1. In3Te4 (#166), Re substituting for In (site 2 of 2), 1 of 12 replaced: r²SCAN+SOC electronic density of states near the Fermi level (within about 0.4 eV) 0.340 states/eV per atom
2. Ca3W2N6 (#139): r²SCAN+SOC electronic density of states near the Fermi level (within about 0.4 eV) 0.079 states/eV per atom
3. MgLu2Ge2 (#127): r²SCAN+SOC electronic density of states near the Fermi level (within about 0.4 eV) 0.250 states/eV per atom
4. La6SnP2Se3 (#2), Cl substituting for Se (site 1 of 2), 1 of 9 replaced: PBEsol electronic density of states near the Fermi level (within about 0.4 eV) 0.411 states/eV per atom
5. Nb3B4 (#12), Zr substituting for Nb (7-fold site), 1 of 15 replaced: r²SCAN electronic density of states near the Fermi level (within about 0.4 eV) 0.276 states/eV per atom
6. MoW2VSe5Te3 (Pm): r²SCAN+D3(BJ) electronic density of states near the Fermi level (within about 0.4 eV) 0.386 states/eV per atom, enthalpy of mixing ΔH_mix from the Pm end members Mo3VSe5Te3 and W3VSe5Te3 -2.614 meV/atom
7. IrCuZn6 (#25), Hg substituting for Zn (site 1 of 4), 1 of 24 replaced: vdW-DF-cx electronic density of states near the Fermi level (within about 0.4 eV) 0.293 states/eV per atom
8. Ca2Zn2In (#127), neutral vacant Ca site, 30 atoms per supercell: SG4 electronic density of states near the Fermi level (within about 0.4 eV) 0.581 states/eV per atom
9. ordered Hf0.5Zr1.5N (#164): r²SCAN+SOC electronic density of states near the Fermi level (within about 0.4 eV) 0.667 states/eV per atom
10. SrCuP (P-6m2), Ba substituting for Sr, 1 in 8: HSE06 electronic density of states near the Fermi level (within about 0.4 eV) 0.086 states/eV per atom
11. Ti2VCN2 (#139), neutral vacant vanadium site, 30 atoms per supercell: PBEsol electronic density of states near the Fermi level (within about 0.4 eV) 0.307 states/eV per atom
12. Sc2MnAlC (#12): WC electronic density of states near the Fermi level (within about 0.4 eV) 0.444 states/eV per atom
13. TaWMoP3 (#25), neutral vacant P site (site 6 of 6), 48 atoms per supercell: HSE06 electronic density of states near the Fermi level (within about 0.4 eV) 0.347 states/eV per atom
14. Ti3AuC (#63), neutral Ti antisite on the Au site, 30 atoms per supercell: rev-vdW-DF2 electronic density of states near the Fermi level (within about 0.4 eV) 0.849 states/eV per atom
15. Pd7Cu2 (#162), neutral vacant Pd site (next to 6 Cu and 6 Pd), 27 atoms per supercell: BEEF-vdW electronic density of states near the Fermi level (within about 0.4 eV) 1.281 states/eV per atom
16. Ta12MoW5 (#2), well-separated dopants: HSE06 electronic density of states near the Fermi level (within about 0.4 eV) 0.797 states/eV per atom
17. Nb3VIr4 (#139): r²SCAN electronic density of states near the Fermi level (within about 0.4 eV) 0.874 states/eV per atom, enthalpy of mixing ΔH_mix from the P4/mmm end members NbIr and VIr 23.15 meV/atom
18. VAl5 (#182): r²SCAN electronic density of states near the Fermi level (within about 0.4 eV) 0.450 states/eV per atom, spin polarisation near the Fermi level -44.93 %, highest spin moment of any atom 0.868 μB
19. Ba5InAl5 (#187), Sn substituting for Al (4-fold site), 1 of 15 replaced: HSE03 electronic density of states near the Fermi level (within about 0.4 eV) 0.562 states/eV per atom
20. CaCu2O3 (#59), Ge substituting for Cu, 1 of 16 replaced: LDA electronic density of states near the Fermi level (within about 0.4 eV) 0.294 states/eV per atom
21. LiLaGe2 (Pnma): HISS electronic density of states near the Fermi level (within about 0.4 eV) 0.196 states/eV per atom
22. TaCoP (Pnma): r²SCAN electronic density of states near the Fermi level (within about 0.4 eV) 0.646 states/eV per atom
23. C54 titanium disilicide, Cd substituting for Ti, 1 of 12 replaced: r²SCAN-L electronic density of states near the Fermi level (within about 0.4 eV) 0.369 states/eV per atom
24. MgAg2Sn (#123): r²SCAN+SOC electronic density of states near the Fermi level (within about 0.4 eV) 0.281 states/eV per atom